individual Co adatom at the Ti(0001) B-step with triangular microfacets by GGA-PBEsol => nearest-neighbour distance to Ti at the foot of the step 2.21 Å, size of the Hirshfeld local spin moment at the step foot 0.00 μB